DFT results

r2SCAN gives Ni6CuGa5 [Cmmm, No. 65] an imaginary part of the interband dielectric function at 3 eV of 7.8 and an imaginary part of the interband dielectric function at 5 eV of 11.
r2SCAN gives ScZr2Fe4Ge4 [Immm] a ρ of 7.10 g/cm³.
r2SCAN predicts that Cu3Pt4O12 [Im-3, No. 204] has a fractional change in magnetic moment per fractional change in volume of 1.42 and a K of 229 GPa.
r2SCAN+U+rVV10 shifted to the HSE06 gap predicts that Fr3Fe2Br8 [Cm] has a calculated absorption edge offset above Eg of 0.31 eV, a direct absorption onset at α = 10 μm⁻¹ of 3.33 eV, an absorption coefficient at 589 nm from direct transitions of 0.00 per μm and a limiting efficiency of a 0.5-micrometre-thick solar cell based on the direct absorption spectrum of 5.9 %.
r2SCAN gives Pd8CuZn2 [C2/m, No. 12] an imaginary part of the interband dielectric function at 0.5 eV of 89, an imaginary part of the interband dielectric function at 0.75 eV of 67, an imaginary part of the interband dielectric function at 1 eV of 51, an imaginary part of the interband dielectric function at 1.25 eV of 35, an imaginary part of the interband dielectric function at 1.5 eV of 27 and an imaginary part of the interband dielectric function at 2 eV of 19.
r2SCAN gives ordered AuIn1.5Al0.5 [P-4m2, No. 115] a volume per atom of 22 Å3/atom.
r2SCAN predicts that Ca4AgAl [P4/mmm] has a rigidity modulus of 16.5 GPa, an elastic modulus (E) of 41.2 GPa, a Poisson's ratio ν of 0.25, a ρ of 2.63 g/cm³, a K of 27.3 GPa and a universal anisotropy index (5G_V/GR + KV/KR − 6) of 0.38.
r2SCAN gives SrMg8Rh4 [I4/mmm, No. 139] a number of electrons in occupied 4d states per Rh atom of 8.9 and an occupied Rh 4d band center relative to the Fermi level of -1.88 eV.
r2SCAN+U predicts that Mn3V2Si3O12 [P-1, No. 2] has a me* of 15.00 m_0.
r2SCAN predicts that Ti2VNi [P4/mmm, No. 123] has a C11 of 182 GPa, a C12 of 123 GPa, a C13 of 112 GPa, a C33 of 215 GPa, a C44 of 64.4 GPa and a C66 of 28.1 GPa.
r2SCAN predicts that CrIr [Cmmm, No. 65] has an electronic density of states N(EF) with SO coupling of 0.55 per eV per atom and an atomization energy per atom with SOC of 5.19 eV/atom.
r2SCAN predicts that MgW4Ir5 [P4/mmm, No. 123] has a volume per atom of 15 Å3/atom.